Calculated properties

With r2SCAN, we obtain for a thin (111)-oriented layer of Ti₃Te (titanium telluride) (about 7 Å thick, with Zr for the outermost Ti) an E_vac − E_F of 3.91 eV.
Calculations on intermetallic Cu₂InSn (100) (Pmmn) (8.2 Å film) with PBEsol yield an E_vac − E_F of 4.49 eV.